Calculations on monoclinic Fe4SiO5(PO4)F (space group P2/m) with r²SCAN+U yield a ρ of 3.71 g/cm3 and a signed distance to the hull of all other phases (positive above) of 42 meV per atom.